First-principles data

Task: estimate the DFT-PBEsol result for ScAlN₂ (scandium aluminum nitride) in Pmmn (uniaxial [100] strain of +3%).
Answer: total energy per atom referenced to zero strain 11.95 meV/atom and uniaxial tensile stress (negative in compression) 12.90 GPa

Task: estimate the rVV10 result for Mo2SSe2Te in R3m (+2.4% biaxial strain in the (0001) plane).
Answer: total energy per atom referenced to zero strain 13.99 meV/atom and average of the two in-plane principal stresses (tension taken as positive) 4.171 GPa

Q: What does DFT (LDA) give for InGeS3 in C2/m (-3% biaxial strain in the (001) plane, other dimensions held)?
A: The total energy per atom referenced to zero strain is 16.42 meV/atom and the average of the two in-plane principal stresses (tension taken as positive) is -4.424 GPa.

Task: estimate the DFT-PBEsol result for rhombohedral Al4C3 in R-3m (-0.5% uniaxial strain along [1-100]).
Answer: total energy per atom referenced to zero strain 0.277 meV/atom and uniaxial tensile stress (negative in compression) -1.417 GPa

Q: What does MACE-MPA-0 (machine-learned potential) give for Ga2Al3PSb4 in R3m (+1.5% shear strain between [0001] and [11-20])?
A: The total energy per atom referenced to zero strain is 0.457 meV/atom and the σ_shear is 0.352 GPa.

Q: What does PET-OMAD-S (machine-learned potential) give for O3 Rb2 Te1 in P321 (-0.75% biaxial strain parallel to (0001))?
A: The total energy per atom referenced to zero strain is 0.452 meV/atom and the average of the two in-plane principal stresses (tension taken as positive) is -0.421 GPa.

Task: estimate the r2SCAN+D3(BJ) result for HgB2C8N8 in P-3m1 (+3% biaxial strain in the (0001) plane).
Answer: total energy per atom referenced to zero strain 3.833 meV/atom and average of the two in-plane principal stresses (tension taken as positive) 1.244 GPa

Task: estimate the SevenNet-0 (machine-learned potential) result for L12 Ni₃Fe (uniaxial [110] strain of -3%).
Answer: total energy per atom referenced to zero strain 5.209 meV/atom and uniaxial tensile stress (negative in compression) -5.541 GPa

Task: estimate the DFT (r2SCAN) result for InGa3P4 in P3m1 (-1.2% biaxial strain in the (10-10) plane).
Answer: total energy per atom referenced to zero strain 3.513 meV/atom and average of the two in-plane principal stresses (tension taken as positive) -2.204 GPa

Q: What does DFT (LDA) give for Ge1 Sb1 Se3 in R3̄ (uniaxial [11̄00] strain of +1%)?
A: The total energy per atom referenced to zero strain is 0.407 meV/atom and the uniaxial tensile stress (negative in compression) is 0.559 GPa.

Task: estimate the MACE-MPA-0 (machine-learned potential) result for Cl2 Li1 O4 Sb3 in Amm2 (+3% biaxial strain parallel to (100)).
Answer: total energy per atom referenced to zero strain 9.446 meV/atom and average of the two in-plane principal stresses (tension taken as positive) 2.824 GPa

Task: estimate the SevenNet-l3i5 (machine-learned potential) result for Zn2Ga3AlO8 in R-3m (-1.5% biaxial strain in the (0001) plane).
Answer: total energy per atom referenced to zero strain 5.459 meV/atom and average of the two in-plane principal stresses (tension taken as positive) -5.650 GPa

Q: What does MACE-MPA-0+D3(BJ) (machine-learned potential) give for cadmoselite (CdSe) (uniaxial [11̄00] strain of -1%)?
A: The total energy per atom referenced to zero strain is 0.285 meV/atom and the uniaxial tensile stress (negative in compression) is -0.313 GPa.

Q: What does DFT-PBEsol give for B2NP in Pmc21 (+1.2% biaxial strain in the (001) plane)?
A: The total energy per atom referenced to zero strain is 4.566 meV/atom and the average of the two in-plane principal stresses (tension taken as positive) is 7.178 GPa.

Task: estimate the PET-OMat-S (machine-learned potential) result for epsilon-Fe (+1.5% biaxial strain parallel to (112̄0)).
Answer: total energy per atom referenced to zero strain 5.293 meV/atom and average of the two in-plane principal stresses (tension taken as positive) 4.773 GPa

Task: estimate the r2SCAN+D3(BJ) result for CsRb₂MgBr₅ (cesium rubidium magnesium bromide) in Immm (+1.5% biaxial strain parallel to (100)).
Answer: total energy per atom referenced to zero strain 1.986 meV/atom and average of the two in-plane principal stresses (tension taken as positive) 0.561 GPa

Task: estimate the DFT (r2SCAN) result for Cs2SeI4 in I4/mmm (+1.5% biaxial strain in the (001) plane).
Answer: total energy per atom referenced to zero strain 0.866 meV/atom and average of the two in-plane principal stresses (tension taken as positive) 0.165 GPa

Task: estimate the MACE-MPA-0 (machine-learned potential) result for Cu2ZnGeTe4 in I-4 (-1% biaxial strain in the (001) plane).
Answer: total energy per atom referenced to zero strain 0.880 meV/atom and average of the two in-plane principal stresses (tension taken as positive) -0.497 GPa

Q: What does r2SCAN+rVV10 give for Al1 Ga3 P2 Sb2 in R3m (+2.4% [112̄0] uniaxial strain, lateral dimensions fixed)?
A: The total energy per atom referenced to zero strain is 4.801 meV/atom and the uniaxial tensile stress (negative in compression) is 2.672 GPa.

Task: estimate the DFT-PBEsol result for Ga2Al2PAs3 in Fmm2 (-1.5% biaxial strain in the (001) plane).
Answer: total energy per atom referenced to zero strain 3.737 meV/atom and average of the two in-plane principal stresses (tension taken as positive) -1.838 GPa

Q: What does DFT-PBEsol give for Mg₂CdO₃ (magnesium cadmium oxide) in P3̄m1 (-1.6% biaxial strain parallel to (101̄0))?
A: The total energy per atom referenced to zero strain is 5.728 meV/atom and the average of the two in-plane principal stresses (tension taken as positive) is -5.288 GPa.

Task: estimate the r2SCAN+rVV10 result for Sc2PbTiO6 in R3 (+2.4% biaxial strain in the (0001) plane).
Answer: total energy per atom referenced to zero strain 14.29 meV/atom and average of the two in-plane principal stresses (tension taken as positive) 7.627 GPa

Task: estimate the PET-MAD-S 1.6 (machine-learned potential) result for Al3 As1 Sb2 in P3m1 (-2.4% biaxial strain parallel to (0001)).
Answer: total energy per atom referenced to zero strain 12.12 meV/atom and average of the two in-plane principal stresses (tension taken as positive) -3.057 GPa

Task: estimate the DFT (r2SCAN) result for Na2LaO6I in R-3 (+1% biaxial strain in the (11-20) plane).
Answer: total energy per atom referenced to zero strain 1.487 meV/atom and average of the two in-plane principal stresses (tension taken as positive) 1.698 GPa

Q: What does SevenNet-0 (machine-learned potential) give for PdRuF₆ (palladium ruthenium fluoride) in R3̄ (+0.5% biaxial strain parallel to (0001))?
A: The total energy per atom referenced to zero strain is 0.029 meV/atom and the average of the two in-plane principal stresses (tension taken as positive) is 0.058 GPa.

Q: What does MACE-MPA-0 (machine-learned potential) give for Ca6 S5 Se1 in C2/m (uniaxial [100] strain of -1%)?
A: The total energy per atom referenced to zero strain is 0.644 meV/atom and the uniaxial tensile stress (negative in compression) is -0.860 GPa.

Q: What does DFT (r2SCAN) give for Ge7 Si3 in R3m ((0001) plane strained biaxially by +2%, remaining dimensions unchanged)?
A: The total energy per atom referenced to zero strain is 10.76 meV/atom and the average of the two in-plane principal stresses (tension taken as positive) is 3.746 GPa.

Q: What does EAM (force field) give for TaPt intermetallic in Pmma (+2% [001] uniaxial strain, lateral dimensions fixed) (remark: doubtful: it relaxed to a cell whose proportions differ from the given one's by over 8%)?
A: The total energy per atom referenced to zero strain is 4.693 meV/atom and the uniaxial tensile stress (negative in compression) is 4.368 GPa.

Q: What does r2SCAN+SOC give for Mo₃WO₁₂ (molybdenum tungsten oxide) in Cm (+2.4% biaxial strain parallel to (001))?
A: The total energy per atom referenced to zero strain is 4.955 meV/atom and the average of the two in-plane principal stresses (tension taken as positive) is 1.687 GPa.

Task: estimate the DFT-PBEsol result for Rb₂AgRhH₆ (rubidium silver rhodium hydride) in P3̄m1 (-4.5% biaxial strain parallel to (0001)).
Answer: total energy per atom referenced to zero strain 10.27 meV/atom and average of the two in-plane principal stresses (tension taken as positive) -2.537 GPa

Q: What does DFT-PBEsol give for Mg2STe in R3m (+4.5% biaxial strain in the (0001) plane, other dimensions held)?
A: The total energy per atom referenced to zero strain is 31.84 meV/atom and the average of the two in-plane principal stresses (tension taken as positive) is 3.764 GPa.

Q: What does MACE-MPA-0 (machine-learned potential) give for trigonal BaSi2 in P-3m1 (-0.8% uniaxial strain along [11-20])?
A: The total energy per atom referenced to zero strain is 0.264 meV/atom and the uniaxial tensile stress (negative in compression) is -0.415 GPa.